With LDA, we obtain for Au substituting for Pb in SrPbHf2O6 (Amm2) (1 in 4) a total spin moment m$_s$ of the cell of 1.001 Bohr magnetons and a maximum local spin moment of 0.465 Bohr magnetons.

With rev-vdW-DF2, we obtain for substitutional tantalum on the tungsten site (next to 3 S and 3 Se) in ordered WS$_{1.5}$Se$_{0.5}$ (P3m1, no. 156) (25% Ta) (remark: doubtful) a total spin moment m$_s$ of the cell of 0.120 Bohr magnetons and a maximum local spin moment of 0.050 Bohr magnetons.

With r²SCAN, we obtain for substitutional sodium on the indium site in indium vanadate (Cmcm, no. 63) (1 in 6) a total spin moment m$_s$ of the cell of 2 Bohr magnetons and a maximum local spin moment of 0.454 Bohr magnetons.

Calculations on a neutral missing zirconium atom (next to 6 S) in Zr$_3$S$_4$Se$_2$ (P$\bar{3}$m1, no. 164) (36-atom cell) with rVV10 yield a total spin moment m$_s$ of the cell of 1.983 Bohr magnetons and a maximum local spin moment of 0.266 Bohr magnetons.

Calculations on substitutional antimony on the molybdenum site in scheelite-type barium molybdate (I4$_1$/a, no. 88) (1 in 8) with TASK yield a total spin moment m$_s$ of the cell of 1.023 Bohr magnetons and a maximum local spin moment of 0.179 Bohr magnetons.

With HLE16, we obtain for a neutral missing hafnium atom (site 2 of 3) in Hf$_2$TiN$_2$O$_3$ (Amm2, no. 38) (48-atom cell) a total spin moment m$_s$ of the cell of 3.999 Bohr magnetons and a maximum local spin moment of 1.136 Bohr magnetons.

With GGA-PBEsol, we obtain for Cu substituting for Sn in ilmenite CdSnO3 (R-3) (1 in 8) a total spin moment m$_s$ of the cell of 1 Bohr magnetons and a maximum local spin moment of 0.441 Bohr magnetons.

Calculations on a neutral missing oxygen atom (3-fold site) in Na$_2$Li$_2$IrO$_4$ (C2/m, no. 12) (27-atom cell) with GGA-PBEsol yield a total spin moment m$_s$ of the cell of 3 Bohr magnetons and a maximum local spin moment of 0.530 Bohr magnetons.

Calculations on substitutional chromium on the aluminum site in double perovskite strontium aluminum niobate (1 in 4) with r2SCAN+rVV10 yield a total spin moment m$_s$ of the cell of 3 Bohr magnetons and a maximum local spin moment of 2.418 Bohr magnetons.

With GGA-PBEsol, we obtain for substitutional arsenic on the sulfur site (next to 4 Bi) in SrBi$_2$S$_4$ (Cmcm, no. 63) (12.5% As) a total spin moment m$_s$ of the cell of 0.944 Bohr magnetons and a maximum local spin moment of 0.477 Bohr magnetons.

With HSE, we obtain for a neutral missing arsenic atom in Ba$_2$Mn$_2$As$_2$O (C2/m, no. 12) (28-atom cell) (remark: doubtful) a total spin moment m$_s$ of the cell of 0.250 Bohr magnetons and a maximum local spin moment of 4.376 Bohr magnetons.

Calculations on P substituting for S (next to 3 Hf) in HfSn2S2Se4 (P3m1) (1 in 8) with rVV10 (remark: doubtful: the moment doesn't fit the electron count, so bands are partly filled on this k-mesh) yield a total spin moment m$_s$ of the cell of 0.566 Bohr magnetons and a maximum local spin moment of 0.104 Bohr magnetons.

With r2SCAN+D3(BJ)-ATM, we obtain for substitutional magnesium on the aluminum site (site 1 of 2) in Ga$_3$Al$_2$N$_4$P (Cm, no. 8) (1 in 6) (remark: doubtful) a total spin moment m$_s$ of the cell of 0.333 Bohr magnetons and a maximum local spin moment of 0.067 Bohr magnetons.

Calculations on a neutral Se vacancy (site 5 of 7) in Cd4Zn4Se7Te (P3m1) (48-atom cell) with GGA-PBEsol (remark: doubtful) yield a total spin moment m$_s$ of the cell of 0.104 Bohr magnetons and a maximum local spin moment of 0.009 Bohr magnetons.

With vdW-DF-C09, we obtain for a neutral missing copper atom in Li$_2$Cu$_2$TiS$_4$ (I$\bar{4}$2m, no. 121) (36-atom cell) (remark: doubtful) a total spin moment m$_s$ of the cell of 0.182 Bohr magnetons and a maximum local spin moment of 0.024 Bohr magnetons.

With r2SCAN+D4, we obtain for substitutional antimony on the selenium site (site 3 of 3) in ordered SrS$_{0.25}$Se$_{0.75}$ (P2/c, no. 13) (1 in 12) a total spin moment m$_s$ of the cell of 1 Bohr magnetons and a maximum local spin moment of 0.529 Bohr magnetons.